1. monoclinic Lu$_{6}$P$_{3}$TeSe$_{2}$ in C2/m: r2SCAN+D3(BJ) near-Fermi-level density of states (DOS, window half-width ≈ 0.4 eV) 0.297 states/eV per atom
2. orthorhombic Ti$_{2}$TaAl$_{9}$ in Fmmm: r2SCAN meta-GGA near-Fermi-level density of states (DOS, window half-width ≈ 0.4 eV) 0.327 states/eV per atom